First-principles data

Within rev-vdW-DF2, AbA-BcB-AbA-stacked 3-layer WS2 (site order bottom to top, uppercase = anion, E_ext = D/ε0 along +z (up), fixed ions) (remark: not checked against measurements) is found to have an out-of-plane electronic polarisability per unit area over ε_0 (gradient of the potential step against field) of 15.59 angstrom.
Within DFT (LDA), a 4-layer MoS2 nanosheet with AbA–BcB–AbA–BcB interlayer registry (site order bottom to top, uppercase = anion, E_ext = D/ε0 along +z (up), fixed ions) (remark: not checked against measurements) is found to have an out-of-plane electronic polarisability per unit area over ε_0 (gradient of the potential step against field) of 20.84 angstrom.
untwisted double-layer MoSe2 with staggered AbA BcB stacking order (site order bottom to top, uppercase = anion, E_ext = D/ε0 along +z (up), fixed ions) was studied in rev-vdW-DF2 (remark: not checked against measurements), where its out-of-plane electronic polarisability per unit area over ε_0 (gradient of the potential step against field) equals 11.38 angstrom.
Within rev-vdW-DF2, an AbA CaC-stacked parallel heterobilayer of MoSe2 atop WSe2 (ABC notation starting at the bottom, uppercase for anion sites, common lattice imposed by strain, perpendicular applied field D/ε0, negative downward, structure not re-relaxed under the field) (remark: not checked against measurements) is found to have an out-of-plane electronic polarisability per unit area over ε_0 (gradient of the potential step against field) of 11.36 angstrom.
an α-In2Se3-type monolayer of Ga2Se3 in its polar form (the polar form is taken with its fourfold metal below and sixfold above, in an applied vertical field D/ε0, positive upward, atoms held fixed) was studied in HSE06 on r2SCAN+rVV10 geometries (remark: not checked against measurements), where its out-of-plane electronic polarisability per unit area over ε_0 (gradient of the potential step against field) equals 8.03 angstrom.
Within HSE06 on r2SCAN+rVV10 geometries, a 3-layer stack of BN in Ab Bc Ab stacking (sites lettered from the bottom, anions in capitals, in an applied vertical field D/ε0, positive upward, atoms held fixed) (remark: not checked against measurements) is found to have an out-of-plane electronic polarisability per unit area over ε_0 (gradient of the potential step against field) of 6.05 angstrom.